First-principles data

Q: What does DFT-PBE give for a (111)-oriented surface of CaF2-type AuIn$_2$ (15.5-Å-thick slab)?
A: The mean distance to the nearest neighbour is 2.888 Å, the distance between the film's outermost nuclei is 13.50 Å and the shortest distance between two atoms is 2.880 Å.

Task: estimate the DFT-PBEsol result for a (110)-oriented surface of orthorhombic Nb$_2$RhGa (space group Pmmm, no. 47) (9.3-Å-thick slab).
Answer: mean distance to the nearest neighbour 2.685 Å, distance between the film's outermost nuclei 7.594 Å and shortest distance between two atoms 2.645 Å

Task: estimate the DFT-PBE result for a (11$\bar{2}$0)-oriented surface of ferroelectric LiTaO$_3$ (space group R3c, no. 161) (7.8-Å-thick slab).
Answer: mean distance to the nearest neighbour 1.914 Å, distance between the film's outermost nuclei 7.826 Å and shortest distance between two atoms 1.803 Å

Task: estimate the DFT-PBE result for a (100)-oriented surface of kesterite Ag$_2$ZnSiSe$_4$ (12.0-Å-thick slab).
Answer: mean distance to the nearest neighbour 2.382 Å, distance between the film's outermost nuclei 12.40 Å and shortest distance between two atoms 2.214 Å